Simulation summary

[PBEsol] Ti2TaMo3, slab cut parallel to the (110) plane, slab thickness of about 9 Å: a = 4.448 Å, unit-cell edge length b = 9.572 Å, average nearest-neighbor distance = 2.611 Å, vertical height h between the lowest and highest atoms = 6.634 Å